First-principles data

Within LC-ωPBE, neutral He_i in K3AuSn4 (Pmmn) (32-atom host supercell) is found to have a theoretical widest band gap in the vicinity of the Fermi level of 3.909 eV and a theoretical HOMO-LUMO energy gap ΔE_HL of 3.909 eV.
Within HISS+SOC, Lu substituting for La in La3ZnAlS7 (P63) (1 in 12) (remark: doubtful: the cell isn't fully relaxed) is found to have a theoretical widest band gap in the vicinity of the Fermi level of 3.729 eV and a theoretical HOMO-LUMO energy gap ΔE_HL of 3.729 eV.